Computed values

compound & symmetry & theory & calculated smallest direct gap [eV] \\
\hline
Bi2CsF7 & Cmmm & OFR2 & 3.681 \\